Calculated properties

* PtPdSi2 in P21/m, -1% biaxial strain in the (100) plane: r²SCAN density of electronic states g(E) within roughly 0.2 eV on either side of the Fermi level 0.233 states/eV per atom, strain energy per atom 3.044 meV per atom, average in-plane stress (tensile positive) -3.052 GPa
* Ti3Nb in Pmmn: DFT-LDA density of electronic states g(E) within roughly 0.2 eV on either side of the Fermi level 1.349 states/eV per atom
* ZrNi4Sb in F-43m, +2.4% biaxial strain in the (001) plane: GGA-PBEsol density of electronic states g(E) within roughly 0.2 eV on either side of the Fermi level 0.667 states/eV per atom, degree of spin polarisation around EF -32.14 %, maximum local spin moment 0.250 Bohr magnetons, strain energy per atom 8.371 meV per atom, average in-plane stress (tensile positive) 4.094 GPa
* Ag2Zn3In3 in R32: HSE (remark: doubtful) density of electronic states g(E) within roughly 0.2 eV on either side of the Fermi level 0.136 states/eV per atom
* NbMo6 in R-3m, (0001)-plane biaxial strain: +1.2%: r²SCAN density of electronic states g(E) within roughly 0.2 eV on either side of the Fermi level 0.500 states/eV per atom, strain energy per atom 5.144 meV per atom, average in-plane stress (tensile positive) 4.542 GPa
* CaCu3PdZn2 in Fmm2, (001)-plane biaxial strain: +1.6%: SCAN+rVV10 density of electronic states g(E) within roughly 0.2 eV on either side of the Fermi level 0.347 states/eV per atom
* Ru4Au5 in I4/mmm: r²SCAN+rVV10 density of electronic states g(E) within roughly 0.2 eV on either side of the Fermi level 1.010 states/eV per atom
* Ru3ZnSi2 in P4/mmm, at 6 gigapascals: MS-PBEl density of electronic states g(E) within roughly 0.2 eV on either side of the Fermi level 0.593 states/eV per atom
* Ru2RhNi2Ga5 in R-3m, uniaxially strained by +0.5% along [0001]: GGA-PBEsol density of electronic states g(E) within roughly 0.2 eV on either side of the Fermi level 0.421 states/eV per atom, strain energy per atom 0.186 meV per atom, uniaxial stress (tension positive) 1.123 GPa
* MgHf3N in Pm-3m: r²SCAN+SOC density of electronic states g(E) within roughly 0.2 eV on either side of the Fermi level 0.561 states/eV per atom
* Co2WGe2 in I4/mmm: HSE density of electronic states g(E) within roughly 0.2 eV on either side of the Fermi level 0.405 states/eV per atom, modulus of rigidity (Hill average) 63.38 GPa, VRH-averaged elastic modulus E 173.7 GPa, C11 290.4 GPa, C12 198.5 GPa, C13 171.0 GPa
* LaLi3Al2 in P6/mmm, +0.5% uniaxial strain along [11-20]: GGA-PBEsol (remark: doubtful: the cells may differ in a second way, such as a distortion that only some of them made, so their differences needn't come from the stated change) density of electronic states g(E) within roughly 0.2 eV on either side of the Fermi level 0.715 states/eV per atom
* CrVNbN3 in I4mm, at the lattice parameters of CrTiNbN3: r²SCAN density of electronic states g(E) within roughly 0.2 eV on either side of the Fermi level 0.285 states/eV per atom, degree of spin polarisation around EF -3.06 %, maximum local spin moment 2.542 Bohr magnetons
* TiRhPdGa in F-43m: LDA (VWN) density of electronic states g(E) within roughly 0.2 eV on either side of the Fermi level 0.895 states/eV per atom, avg. Fermi velocity vF 2.624 10⁵ m/s
* Ca2GdIr in Cmcm: r²SCAN density of electronic states g(E) within roughly 0.2 eV on either side of the Fermi level 0.594 states/eV per atom, degree of spin polarisation around EF 17.70 %, maximum local spin moment 7.074 Bohr magnetons
* MgZrFeGe2 in C2/m: GGA-PBEsol density of electronic states g(E) within roughly 0.2 eV on either side of the Fermi level 0.678 states/eV per atom
* Li3Ge in Fm-3m: DFT-LDA density of electronic states g(E) within roughly 0.2 eV on either side of the Fermi level 0.310 states/eV per atom, avg. Fermi velocity vF 7.895 10⁵ m/s
* HgGe2SnSe4 in Cmmm, at the lattice parameters of HgGe2SnS4: HSE density of electronic states g(E) within roughly 0.2 eV on either side of the Fermi level 0.128 states/eV per atom
* SrMoO3 in Imma, -0.75% uniaxial strain along [001]: HSE12+SOC (remark: doubtful) density of electronic states g(E) within roughly 0.2 eV on either side of the Fermi level 0.327 states/eV per atom
* TiMoS2Te2 in P3m1, at the lattice parameters of ZrMoS2Te2: r²SCAN+D3(BJ) density of electronic states g(E) within roughly 0.2 eV on either side of the Fermi level 0.438 states/eV per atom
* CdPd2Zn in Fm-3m: GGA-PBEsol density of electronic states g(E) within roughly 0.2 eV on either side of the Fermi level 0.409 states/eV per atom, avg. Fermi velocity vF 7.806 10⁵ m/s, C11 138.3 GPa, C12 154.3 GPa, C44 62.48 GPa
* CoPt2Ni6 in C2/m: MS-B86bl density of electronic states g(E) within roughly 0.2 eV on either side of the Fermi level 0.916 states/eV per atom, degree of spin polarisation around EF -67.87 %, maximum local spin moment 1.986 Bohr magnetons
* InLaS2 in R-3m: WC density of electronic states g(E) within roughly 0.2 eV on either side of the Fermi level 0.447 states/eV per atom, avg. Fermi velocity vF 5.112 10⁵ m/s
* Co2RuNi2Al5 in P4mm: WC density of electronic states g(E) within roughly 0.2 eV on either side of the Fermi level 0.448 states/eV per atom, degree of spin polarisation around EF 7.44 %, maximum local spin moment 0.340 Bohr magnetons
* Pb2SnSiAs4 in I-42m: MS2 density of electronic states g(E) within roughly 0.2 eV on either side of the Fermi level 0.377 states/eV per atom
* TaTi2C in Cmmm: GGA-PBEsol density of electronic states g(E) within roughly 0.2 eV on either side of the Fermi level 0.761 states/eV per atom, avg. Fermi velocity vF 2.584 10⁵ m/s, modulus of rigidity (Hill average) 62.43 GPa, VRH-averaged elastic modulus E 165.4 GPa, Voigt-Reuss-Hill Poisson ratio ν_VRH 0.325, vL (polycrystal) 5.309 km s⁻¹
* CoSn2 in I4/mcm, uniaxially strained by -1.5% along [001]: r²SCAN density of electronic states g(E) within roughly 0.2 eV on either side of the Fermi level 0.426 states/eV per atom, strain energy per atom 2.271 meV per atom, uniaxial stress (tension positive) -2.882 GPa
* B2 AgMg in Pm-3m: AM05 density of electronic states g(E) within roughly 0.2 eV on either side of the Fermi level 0.285 states/eV per atom, avg. Fermi velocity vF 12.84 10⁵ m/s
* Ga3AlNBi3 in Pmm2: r²SCAN density of electronic states g(E) within roughly 0.2 eV on either side of the Fermi level 0.411 states/eV per atom
* Hf3Ni in I4/mmm: DFT-LDA density of electronic states g(E) within roughly 0.2 eV on either side of the Fermi level 1.148 states/eV per atom
* Ag3Pd3Sn2 in R3m: TPSS density of electronic states g(E) within roughly 0.2 eV on either side of the Fermi level 0.332 states/eV per atom
* Zr3Ni4 in I4/mmm: GGA-PBEsol density of electronic states g(E) within roughly 0.2 eV on either side of the Fermi level 0.825 states/eV per atom